DFT results

Calculations on CeRh<sub>2</sub>Sn<sub>2</sub> (space group #129) with r²SCAN yield a DOS at E<sub>F</sub> with SOC of 0.65 per eV per atom.
With r²SCAN, we obtain for MoNb<sub>6</sub>W<sub>5</sub> (space group #71) a DOS at E<sub>F</sub> with SOC of 0.57 per eV per atom.
Calculations on Ba2CuGa3Sn4 (space group P-4m2) with r²SCAN yield a DOS at E<sub>F</sub> with SOC of 0.33 per eV per atom.
With r²SCAN, we obtain for Mo<sub>5</sub>NbTa<sub>6</sub> (space group #65) a DOS at E<sub>F</sub> with SOC of 0.83 per eV per atom.
Calculations on O<sub>6</sub>PtRa<sub>2</sub>Y (space group #225) with r²SCAN yield a DOS at E<sub>F</sub> with SOC of 0.51 per eV per atom.
Calculations on Ba<sub>4</sub>BiPd (space group #15) with r²SCAN yield a DOS at E<sub>F</sub> with SOC of 0.65 per eV per atom.
Calculations on Ti2Pd2Sn (space group R-3m) with r²SCAN yield a DOS at E<sub>F</sub> with SOC of 0.47 per eV per atom.
With r²SCAN, we obtain for GeLi<sub>2</sub>PaSe<sub>4</sub> (space group #10) a DOS at E<sub>F</sub> with SOC of 0.22 per eV per atom.
Calculations on MgPd5Au2 (space group I4/mmm) with r²SCAN yield a DOS at E<sub>F</sub> with SOC of 0.54 per eV per atom.
Calculations on CrNi<sub>5</sub>Pt<sub>6</sub> (space group #71) with r²SCAN yield a DOS at E<sub>F</sub> with SOC of 1.03 per eV per atom and a SOC-corrected cohesive energy of 4.94 eV/atom.
With r²SCAN, we obtain for InLaSnY (space group #38) a DOS at E<sub>F</sub> with SOC of 0.62 per eV per atom.
Calculations on CuPtSc (space group #63) with r²SCAN yield a DOS at E<sub>F</sub> with SOC of 0.42 per eV per atom and a SOC-corrected cohesive energy of 5.08 eV/atom.
Calculations on CaEuPd<sub>4</sub>Tl<sub>2</sub> (space group #187) with r²SCAN yield a DOS at E<sub>F</sub> with SOC of 0.68 per eV per atom.
Calculations on Cu<sub>4</sub>Pt<sub>3</sub> (space group #148) with r²SCAN yield a DOS at E<sub>F</sub> with SOC of 0.47 per eV per atom and a SOC-corrected cohesive energy of 4.56 eV/atom.
Calculations on Mg2Pd6Pt (space group P42/mnm) with r²SCAN yield a DOS at E<sub>F</sub> with SOC of 0.94 per eV per atom.
With r²SCAN, we obtain for La<sub>3</sub>P<sub>2</sub>Pt<sub>4</sub> (space group #12) a DOS at E<sub>F</sub> with SOC of 0.37 per eV per atom and a SOC-corrected cohesive energy of 5.72 eV/atom.
With r²SCAN, we obtain for LaPd<sub>10</sub>Pt<sub>2</sub> (space group #69) a DOS at E<sub>F</sub> with SOC of 1.08 per eV per atom.
With r²SCAN, we obtain for CaCu4Sn2 (space group I4/mcm) a DOS at E<sub>F</sub> with SOC of 0.28 per eV per atom.
Calculations on AuCu<sub>2</sub>Se<sub>4</sub>Sn (space group #121) with r²SCAN yield a DOS at E<sub>F</sub> with SOC of 0.51 per eV per atom.
Calculations on Ag<sub>6</sub>SnZn (space group #38) with r²SCAN yield a DOS at E<sub>F</sub> with SOC of 0.28 per eV per atom.
Calculations on CRu<sub>6</sub>Ta<sub>2</sub> (space group #225) with r²SCAN yield a DOS at E<sub>F</sub> with SOC of 0.47 per eV per atom and a SOC-corrected cohesive energy of 6.90 eV/atom.
With r²SCAN, we obtain for AuSc5Se4 (space group I4/m) a DOS at E<sub>F</sub> with SOC of 0.35 per eV per atom.
With r²SCAN, we obtain for Al<sub>2</sub>Au<sub>2</sub>U (space group #129) a DOS at E<sub>F</sub> with SOC of 0.68 per eV per atom.
Calculations on FeHf<sub>2</sub>Sc (space group #63) with r²SCAN yield a DOS at E<sub>F</sub> with SOC of 0.98 per eV per atom and a SOC-corrected cohesive energy of 5.16 eV/atom.